DFT results

beta-silicon nitride, arsenic at the silicon position, charge +1, no free-carrier scattering, averaged over directions | PBEsol (partly with r²SCAN force constants) + T-matrix and Boltzmann transport (remark: the same calculation in r2SCAN missed its lab check on dopants that give free carriers; the defect's scattering is probably a little low; this method makes the pure crystal's conductivity far too high) | phonon thermal conductivity at 300 K and a defect density of 1 × 10¹⁷ cm⁻³ 163 W m-1 K-1 | κ$_{lat}$(300 K) at a defect concentration of 1×10¹⁸ cm⁻³ 161 W m-1 K-1 | lattice thermal conductivity at 300 K for a defect concentration of 1 × 10¹⁹ cm⁻³ 147 W m-1 K-1 | lattice contribution to the thermal conductivity at 300 K with 1 × 10²⁰ defects per cm³ 94.7 W m-1 K-1 | κ$_{ph}$ (T = 300 K, n$_{def}$ = 1 × 10²¹ cm⁻³) 38.7 W m-1 K-1
HF* + O* -> OH* + F* step on the Co(0001) slab | optB88-vdW//rev-vdW-DF2 (remark: the same calculation in rev-vdW-DF2 missed its lab check; a lower minimum lies just before the saddle; the top lies below the separated reactants or products) | reaction barrier referenced to the separately adsorbed reactants -0.16 eV
low-density a-InGaZnO$_4$ (ρ = 4.75 g/cm³), In atom (neighbours O at 2.07, 2.10, 2.11, 2.12 and 2.24 Å; nearest metal Ga at 2.84 Å; 5.09 Å from the defect) at an O vacancy (charge +1; the missing O was bonded to 1 In and 2 Ga; nearest metals In at 1.8 Å, Ga at 1.8 Å, Ga at 2.8 Å, Ga at 3.2 Å and Zn at 3.6 Å) | r²SCAN (remark: a learned potential made the glass; this form is never the stable one in HSE06) | s-channel spin population in the atom's projector augmented-wave sphere 0.007 electrons | p contribution to the atom's net spin in its projector augmented-wave (PAW) sphere 0.005 electrons | d-orbital spin population in the atom's PAW sphere 0.001 electrons
Ru(0001), with a quarter layer of O in hcp hollows (2×2), surface Ru atom (bonded to O and 9 Ru, and to C of the adsorbate; 1.1 Å below the adsorbate-free surface's top heavy atom) beside reacted CF2 (split into CF (on Ru) and F (on Ru)), coverage 0.99 per nm² | r²SCAN on r²SCAN+rVV10 geometries (remark: other products may be lower) | atoms-in-molecules (AIM) charge on Ru in the ground state 0.33 e | Bader charge on Ru in the core-hole state, including the charge of the hole -0.01 e
Ta at the Mo(110)/α-quartz SiO$_2$(0001) coincidence interface with O-terminated SiO$_2$, one solute atom per 1.19 nm², matched at 17:6 surface cells, rotated by 4.7°, SiO2 strained by -0.9% and -4.3% | GGA-PBEsol (remark: not checked against measurements; an idealized interface, with no sites tried inside the SiO2; the partner has distorted) | minimum segregation energy over all sites, relative to a substitutional site in bulk Mo (negative if bound) -0.46 eV
an isolated pair of neutral Cd and Te atoms, lowest electronic state found | scalar-relativistic r²SCAN | energy gap between the two lowest electronic configurations found at 0.35 Å 0.33 eV | energy gap between the two lowest electronic configurations found at 0.4 Å 0.26 eV | energy gap between the two lowest electronic configurations found at 0.45 Å 0.69 eV | energy gap between the two lowest electronic configurations found at 0.8 Å 0.40 eV | energy gap between the two lowest electronic configurations found at 0.9 Å 0.31 eV | energy gap between the two lowest electronic configurations found at 2.2 Å 0.85 eV
amorphous Al$_2$O$_3$ with a surface fluorine density of 7.2 nm⁻², Cl atom (bonded to Hf; one of 4 alike) of intact adsorbed HfCl4, coverage 0.90 per nm² | PBEsol ΔSCF on r²SCAN+rVV10 geometries (remark: not checked against measurements; one small patch, and a learned potential made the glass; the surface is metastable, as it has a lower form; at best metastable, as a reacted form is lower) | Cl 2p3/2 BE shift (reference: Cl attached to Hf in HfCl$_4$ vapor) -1.55 eV
paratellurite (tellurium dioxide), phosphorus at the tellurium position | r²SCAN with HSE06 band edges (remark: a charge may not be stable; such peaks were too low in GaN; this method missed its lab check on levels) | PL peak position for radiative hole capture by the -1 charge state 1.69 eV